Simulation summary

When orthorhombic BaZnOSe (No. 63) is calculated with r²SCAN, the mass per unit volume is 5.91 g/cc, the energy above the convex hull of competing phases is 25 meV atom⁻¹ and the cohesive energy Ec is 4.21 eV per atom.
When tetragonal Mo₃Si₄ (No. 139) is calculated with r²SCAN, the mass per unit volume is 6.94 g/cc, the energy above the convex hull of competing phases is 34 meV atom⁻¹, the cohesive energy Ec is 5.49 eV per atom and the DOS at the Fermi level is 0.24 per eV per atom.
We ran r²SCAN on orthorhombic CdAsP (No. 24) and found that its mass per unit volume is 5.07 g/cc, its energy above the convex hull of competing phases is 30 meV atom⁻¹ and its cohesive energy Ec is 2.59 eV per atom.
When monoclinic BaMg₅O₆ (No. 12) is calculated with r²SCAN, the mass per unit volume is 4.28 g/cc, the energy above the convex hull of competing phases is 285 meV atom⁻¹ and the cohesive energy Ec is 4.95 eV per atom.
When Mn2Co4NiSiB2 (P4/mbm) is calculated with r²SCAN, the mass per unit volume is 7.59 g/cc, the energy above the convex hull of competing phases is 7 meV atom⁻¹, the cohesive energy Ec is 5.06 eV per atom and the DOS at the Fermi level is 0.25 per eV per atom.
We ran rev-vdW-DF2 on rhombohedral CaCu₄As₂ (No. 166) and found that its mass per unit volume is 6.62 g/cc, its energy above the convex hull of competing phases is 18 meV atom⁻¹ and its DOS at the Fermi level is 0.19 per eV per atom.
We ran r²SCAN on langasite-type STGS and found that its mass per unit volume is 5.11 g/cc, its energy above the convex hull of competing phases is -19 meV atom⁻¹ and its cohesive energy Ec is 6.01 eV per atom. Experimentally, it has a density of 5.12 g/cm³ (langasite type, single crystal, 298 K).
We ran r²SCAN on monoclinic SnTaO₃ (No. 5) and found that its mass per unit volume is 6.91 g/cc, its energy above the convex hull of competing phases is 108 meV atom⁻¹ and its cohesive energy Ec is 6.31 eV per atom.